Calculated properties

ordered LaSe₀.₇₅S₁.₂₅ (P1) by MS1 (remark: doubtful) -> hole effective mass (harmonic mean over directions) 0.388 m_e
AgZn₂AlSe₄ (Fmm2) by DFT (r2SCAN) -> hole effective mass (harmonic mean over directions) 0.401 m_e
Cs2ThBr6 (Fm-3m) by hybrid DFT (HSE06) (remark: doubtful) -> hole effective mass (harmonic mean over directions) 1.738 m_e
BaAgCrTe₃ (P2₁/m) by DFT (r2SCAN) (remark: doubtful: the gap is so narrow that the bands may be inverted) -> hole effective mass (harmonic mean over directions) 0.382 m_e
Hf₂ZrS₄Se₂ (Cm), 2D slab, 2L by rVV10 -> hole effective mass (harmonic mean over directions) 0.230 m_e
Ti₃Br₅Cl (Cm) by r2SCAN+D3(BJ) (remark: doubtful) -> hole effective mass (harmonic mean over directions) 0.871 m_e
Al₆N₂P₃As (Cm) by DFT-PBEsol (remark: doubtful: the gap is so narrow that the bands may be inverted) -> hole effective mass (harmonic mean over directions) 0.334 m_e
RbNa₂SbO₄ (I4̄2m) by MS-PBEl (remark: doubtful) -> hole effective mass (harmonic mean over directions) 3.739 m_e
CdSiP2 (I-42d) by vdW-DF-cx -> hole effective mass (harmonic mean over directions) 0.271 m_e; vs expt.: hole mass = 0.7 m_e (chalcopyrite)
Ba₂SiSe₅ (Cm) by DFT-PBEsol -> hole effective mass (harmonic mean over directions) 0.694 m_e
K₃Na₃Cd₃Sn₂PbS₁₂ (C2) by TASK -> hole effective mass (harmonic mean over directions) 1.309 m_e, median energy of optical excitations 7.343 eV
ordered Cs₀.₅K₀.₅PbBr₃ (Amm2) by r2SCAN+D3(BJ) -> hole effective mass (harmonic mean over directions) 0.670 m_e, energy of mixing ΔE_mix (reference states: CsPbBr₃ and KPbBr₃, both in space group Cmcm) 1.446 meV atom⁻¹